[rev-vdW-DF2] Pd1 Pt1 Te3 [#166]: density = 9.45 g/cm³, energy above competing phases = 9 meV/atom, states at Fermi level = 0.35 per eV per atom
[hybrid DFT (HSE06)] Ba2 Ca1 P2 [#36]: theoretical least direct gap = 1.63 eV, density = 3.71 g/cm³, energy above competing phases = -2 meV/atom
[DFT (r2SCAN)] Ag3PS4 [Pmn21]: bulk modulus = 44 GPa
[DFT (r2SCAN)] Ni2 Pd1 Se2 [#139], (100) surface: surface energy = 0.80 J/m²
[DD-r2SCANH with spin-orbit coupling] Ba1 O2 Zn1 [#152]: excess of the least direct gap over the band gap by DD-r2SCANH = 0.02 eV
[hybrid DFT (HSE06)] Cl1 Na1: energy of formation = -1.94 eV per atom [expt.: formation enthalpy -413 kJ/mol (Cl1 Na1 type, 298 K)]
[hybrid DFT (HSE06)] Cs1 F6 Sb1 [#148] (remark: or more): least vertical distance from the electrons' band to the next, near its edge, in HSE06 = 3 eV
[an optimally tuned hybrid (PBE-based, with a spin-orbit correction)] B1 In3 O6 [#8]: theoretical excess of the least direct gap over the band gap, by the optimally tuned hybrid = 0.10 eV